Simulation summary

amorphous In-Ga oxide (In:Ga = 3:1), In atom (bonded to 5 O; to 6 O without the defect; 3.92 Å from the defect) at an O vacancy holding one H (charge -1; as H on metal; the missing O was bonded to 2 In and 2 Ga; nearest metals Ga at 1.8 Å, In at 2.3 Å, In at 2.6 Å, Ga at 3.4 Å and Ga at 3.5 Å)
functional: LAK on r2SCAN geometries
remark: such values missed their lab check, which had only other elements; a learned potential made the glass; the structure isn't a minimum in HSE06; it may ionize in a larger cell; metals trap two of the electrons, and in HSE06 such forms are almost never as stable as charge +1; includes a lasting rearrangement of the glass
C_Q (e²qQ/h) of ¹¹⁵In: 285 MHz

non-crystalline In–Ga–Zn oxide with [In]:[Ga]:[Zn] = 2:3:1, In atom (bonded to 5 O at 2.01 to 2.43 Å), sample 6, generated by quenching, no defect introduced
functional: r2SCAN with semicore states
remark: such values missed their lab check, which had only other elements; a learned potential made the glass; the sign means little, as η is near 1
C_Q (e²qQ/h) of ¹¹⁵In: -456 MHz

non-crystalline In-Ga oxide of metal composition In:Ga = 2:1, In atom (bonded to 5 O; to 6 O without the defect; 2.54 Å from the defect) at an O vacancy holding one H (charge +1; as H on metal; the missing O was bonded to 4 In; nearest metals In at 2.1 Å, In at 2.1 Å, In at 2.4 Å, In at 2.5 Å and Ga at 3.4 Å)
functional: HSE06 on r2SCAN geometries
remark: such values missed their lab check, which had only other elements; a learned potential made the glass
C_Q (e²qQ/h) of ¹¹⁵In: 335 MHz

low-density amorphous InGaZnO₄ (5.24 g/cm³), In atom (bonded to 5 O; 3.69 Å from the defect) at interstitial H (charge +1; as a hydroxyl; nearest metals Ga at 2.4 Å, Ga at 2.6 Å, In at 2.8 Å, In at 3.1 Å and Zn at 3.3 Å)
functional: HSE06 on r2SCAN geometries
remark: such values missed their lab check, which had only other elements; a learned potential made the glass; includes a lasting rearrangement of the glass
C_Q (e²qQ/h) of ¹¹⁵In: -252 MHz

amorphous In-Ga oxide (In:Ga = 1:1), In atom (bonded to 6 O; to 5 O without the defect; 2.86 Å from the defect) at interstitial H (charge -1; as a hydroxyl; nearest metals Ga at 2.3 Å, Ga at 2.5 Å, In at 2.6 Å, Ga at 2.6 Å and In at 2.9 Å)
functional: HSE06 on r2SCAN geometries
remark: such values missed their lab check, which had only other elements; a learned potential made the glass; metals trap two of the electrons, and in HSE06 such forms are almost never as stable as charge +1; includes a lasting rearrangement of the glass; the sign means little, as η is near 1
C_Q (e²qQ/h) of ¹¹⁵In: 189 MHz

non-crystalline In-Zn oxide of metal composition In:Zn = 2:1, In atom (bonded to 5 O; to 6 O without the defect; 3.81 Å from the defect) at an O vacancy holding one H (charge +1; as H on metal; the missing O was bonded to 2 In and 2 Zn; nearest metals Zn at 1.8 Å, Zn at 2.0 Å, In at 2.1 Å, In at 3.0 Å and In at 3.7 Å)
functional: r²SCAN
remark: such values missed their lab check, which had only other elements; a learned potential made the glass; includes a lasting rearrangement of the glass
C_Q (e²qQ/h) of ¹¹⁵In: -201 MHz
asymmetry parameter of the nuclear quadrupole interaction: 0.47

amorphous In-Zn oxide (In:Zn = 1:2), In atom (bonded to 5 O; 2.32 Å from the defect) at an O vacancy (charge +2; the missing O was bonded to 2 In and 1 Zn; nearest metals In at 2.1 Å, Zn at 2.2 Å, In at 2.3 Å, Zn at 2.6 Å and Zn at 3.2 Å)
functional: HSE06 on r2SCAN geometries
remark: such values missed their lab check, which had only other elements; a learned potential made the glass
C_Q (e²qQ/h) of ¹¹⁵In: -324 MHz

non-crystalline In–Ga–Zn oxide with [In]:[Ga]:[Zn] = 1:3:6, In atom (with a share of the trapped electrons; neighbours O at 2.06, 2.11 and 2.18 Å; nearest metal Ga at 2.63 Å; 1.62 Å from the defect) at an O vacancy (charge 0; the missing O was bonded to 1 In, 1 Ga and 2 Zn; nearest metals In at 1.6 Å, Ga at 1.9 Å, Zn at 2.1 Å, Zn at 2.1 Å and Zn at 3.5 Å)
functional: LAK on r2SCAN geometries
remark: such values missed their lab check, which had only other elements; a learned potential made the glass
C_Q (e²qQ/h) of ¹¹⁵In: -288 MHz
asymmetry parameter of the nuclear quadrupole interaction: 0.78